HISS run on tetragonal GaFe8 in I4/mmm, #139, neutral point defect Ga_Fe (14-fold site), calculated in a cell of 27 atoms finished: average DOS within approximately ±0.4 eV of the Fermi level = 0.308 states/eV per atom, spin polarization P close to the Fermi level = -26.14 %, total magnetization of the cell = 64.66 μB, maximum spin magnetic moment on a single atom = 3.082 μB
HISS run on LaNiAl4Ge2 in R-3m finished: average DOS within approximately ±0.4 eV of the Fermi level = 0.173 states/eV per atom
PBEsol run on cubic FeMnTi2 in Fm-3m, #225, neutral point defect Mn_Ti, calculated in a cell of 32 atoms finished: average DOS within approximately ±0.4 eV of the Fermi level = 0.775 states/eV per atom, spin polarization P close to the Fermi level = -17.59 %, total magnetization of the cell = 1.424 μB, maximum spin magnetic moment on a single atom = 0.842 μB
SCAN run on trigonal W2Ta3TiN6 in P3m1, #156 finished: average DOS within approximately ±0.4 eV of the Fermi level = 0.316 states/eV per atom, spin polarization P close to the Fermi level = -18.05 %, maximum spin magnetic moment on a single atom = 0.292 μB